Computed values

disordered RuO2 layer on Ru(0001), with 3.8 OH per nm² (a model of ruthenium's native oxide), reaction C6H6N* + H2O → aniline + OH* at a full inhibitor layer of aniline (bound by aniline + OH* → C6H6N* + H2O; 3.8 per nm²), 1.57 nm² cell, gas at 10 Pa
functional: transition-state theory on rev-vdW-DF2//r2SCAN+rVV10
remark: r2SCAN+rVV10 missed its lab check on layers' densities and losses; a higher saddle may lie on the way; an upper limit; its electronic state is in doubt; one patch of a glass that a learned potential made
log₁₀ of the net reaction rate per surface site (s⁻¹) at 150 °C, side reactions ignored: -4.1
log₁₀ of the net reaction rate per surface site (s⁻¹) at 250 °C, side reactions ignored: -2.4
log₁₀ of the net reaction rate per surface site (s⁻¹) at 350 °C, side reactions ignored: -1.8
log₁₀ of the net reaction rate per surface site (s⁻¹) at 450 °C, side reactions ignored: -1.5

aminated monoclinic HfO2(001), with 3.8 bridging NH2 and 3.8 bridging OH per nm², reaction O-H* + Hf(NMe2)4 → O-Hf(NMe2)3* + HNMe2 (Hf(NMe2)4 = tetrakis(dimethylamido)hafnium), 1.06 nm² cell, gas at 10 Pa
functional: transition-state theory on ωB97M-V//r2SCAN+rVV10
remark: r2SCAN+rVV10 missed its lab check on sticking probabilities; a lower path may exist; crowded by its periodic images; the slab has a lower form
log₁₀ of the net reaction rate per surface site (s⁻¹) at 150 °C, side reactions ignored: 4.1
log₁₀ of the net reaction rate per surface site (s⁻¹) at 250 °C, side reactions ignored: 4.1
log₁₀ of the net reaction rate per surface site (s⁻¹) at 350 °C, side reactions ignored: 4.0
log₁₀ of the net reaction rate per surface site (s⁻¹) at 450 °C, side reactions ignored: 3.6